Computed values

formula & space group & system & functional & remark & result \\
\hline
Co$_{2}$AlSi$_{2}$ & P$\bar{3}$m1 & under biaxial strain of +1.5% in the (10$\bar{1}$0) plane, other dimensions fixed & HSE06 & - & lowest optical phonon frequency at Γ (imaginary shown as negative) 217.4 cm-1 \\
RbAgSe & P4/nmm & - & r²SCAN & - & CBM effective mass 0.18 m₀ \\
Co$_{2}$Fe$_{7}$ & P$\bar{3}$1m & - & PBEsol & doubtful: the cells may be in different spin or electronic states, so their differences needn't come from the stated change; without LO-TO splitting & highest-frequency Γ mode without LO–TO splitting 309 cm-1 \\
InSbV$_{2}$O$_{8}$ & P2 & - & LDA & - & V/N 17.1 Å^3/atom \\
LiH$_{2}$N & Cm & - & HSE06 & - & calculated minimum vertical band gap 4.183 eV \\
Mo$_{4}$WRu$_{3}$ & P4/mmm & - & r²SCAN & - & N(E) within ~0.2 eV of E$_{F}$ 1.164 states/eV per atom \\
Na2LaBiSe4 & P2/m & - & r²SCAN & - & hole effective mass (harmonic mean over directions) 0.502 m₀ \\
MgCuInS$_{3}$ & Cm & - & PBEsol & doubtful & hole effective mass (harmonic mean over directions) 0.363 m₀ \\
L12 Al$_{3}$Y & - & - & HSE12 & - & V/N 19.0 Å^3/atom \\
MgZr$_{3}$ & I4/mmm & ε$_{biax}$ = +1.5% in the (001) plane & r²SCAN & - & E$_{strain}$ 4.227 meV per atom; half-trace of the in-plane stress tensor (compression negative) 1.998 GPa \\
LaAgTe & P4/nmm & - & r²SCAN & - & a-axis lattice constant 4.461 angstrom; length of lattice vector c 8.963 angstrom; density 6.971 g/cc; mean nearest-neighbor separation 3.215 angstrom; distance from lanthanum to the closest atom in its first coordination shell 3.245 angstrom; maximum first-shell bond length around lanthanum 3.345 angstrom \\
GaAl$_{6}$Sb$_{7}$ & R3m & - & LDA & - & ΔE$_{f}$ -0.19 eV/atom \\
InPb & P4/mmm & on the lattice of InSn & HSE06 & - & N(E) within ~0.2 eV of E$_{F}$ 0.419 states/eV per atom; average v$_{F}$ 12.62 10⁵ m/s \\
Be$_{2}$Cd$_{2}$HgS$_{5}$ & R3m & - & r²SCAN & - & V/N 20.8 Å^3/atom \\
MgFe$_{2}$O$_{3}$ & C2/m & external pressure of 3 GPa & PET-OMat-S (machine-learned potential) & not the ground state; doubtful & V/N 10.1 Å^3/atom \\
PdAu2AgIn & P3m1 & - & HSE06 & - & lowest optical phonon frequency at Γ (imaginary shown as negative) 62.90 cm-1 \\
InGaS2 & P21/m & +2.4% biaxial strain in the (010) plane, other dimensions held & r²SCAN & - & E$_{strain}$ 3.601 meV per atom; half-trace of the in-plane stress tensor (compression negative) 0.800 GPa \\
In$_{3}$AlAs$_{2}$P$_{2}$ & Cmm2 & - & r²SCAN & - & highest zone-center phonon frequency of the computed cell 385.0 cm-1 \\
calcium dihydride & Fm$\bar{3}$m & - & PET-OMAD-S (machine-learned potential) & - & isotropic shear modulus μ (Hill approximation) 32.98 GPa; Young's modulus E in the Hill approximation 79.88 GPa; relative energy E$_{rel}$ (reference: Pnma structure) 27.81 meV per atom; Voigt-Reuss-Hill Poisson ratio ν$_{VRH}$ 0.211; longitudinal wave velocity of the polycrystalline aggregate 7.018 km/s; polycrystalline transverse sound velocity 4.247 km/s \\
TaNi$_{3}$ & Pm$\bar{3}$m & - & rev-vdW-DF2 & - & N(E) within ~0.2 eV of E$_{F}$ 2.052 states/eV per atom; average v$_{F}$ 1.347 10⁵ m/s \\
Al2Te2BrI & Cm & - & LDA & - & V/N 32.7 Å^3/atom \\
Cd6ZnSe3Te4 & R3m & - & SevenNet-l3i5+D3(BJ) (machine-learned potential) & - & V/N 31.1 Å^3/atom \\
ZnGa2SnAs4 & I-42m & - & r²SCAN & - & CBM effective mass 0.04 m₀ \\
TaNb$_{3}$S$_{8}$ & C2/m & - & r2SCAN+D3(BJ) & - & lowest optical phonon frequency at Γ (imaginary shown as negative) 94.75 cm-1 \\
VTaSi & P4/nmm & - & r²SCAN & - & V/N 15.5 Å^3/atom \\
LaB$_{2}$C$_{2}$ & P4/mbm & - & r²SCAN & - & ab-plane electron-phonon resistivity at 300 K 11.88 micro-ohm cm; phonon resistivity ρ$_{ph}$ parallel to c at T = 300 K 25.34 micro-ohm cm; EPC constant λ 0.341; electron mean free path λ (300 K) 12.79 nm \\
Cd2SiS4 & I-42m & +3% uniaxial strain along [100] & r²SCAN & - & E$_{strain}$ 2.103 meV per atom; axial stress under uniaxial loading (tensile positive) 0.939 GPa \\
delta-Al$_{3}$Ni$_{2}$ & P$\bar{3}$m1 & - & MACE-MPA-0 (machine-learned potential) & - & lowest optical phonon frequency at Γ (imaginary shown as negative) 181.1 cm-1 \\
CoPt5Fe2 & I4/mmm & - & PET-OMat-S (machine-learned potential) & - & isotropic shear modulus μ (Hill approximation) 97.43 GPa; Young's modulus E in the Hill approximation 247.7 GPa; elastic modulus C$_{11}$ 347.2 GPa; elastic modulus C$_{12}$ 62.58 GPa; elastic modulus C$_{13}$ 132.6 GPa; elastic modulus C$_{33}$ 272.8 GPa \\
InZnRhO$_{4}$ & Imma & - & HSE06 & - & ΔE$_{f}$ -1.35 eV/atom \\
Ga$_{6}$P$_{2}$As$_{3}$Sb & P$\bar{4}$m2 & lattice fixed to that of In$_{6}$P$_{2}$As$_{3}$Sb & AK13 & - & calculated band gap 0.00 eV \\
CsRbTl$_{2}$Hg$_{2}$S$_{4}$ & P2 & ε$_{biax}$ = -0.5% in the (001) plane & PBEsol & - & lowest optical phonon frequency at Γ (imaginary shown as negative) 10.32 cm-1; average ε$_{∞}$ 5.349; long-wavelength index of refraction (isotropic average) 2.313 \\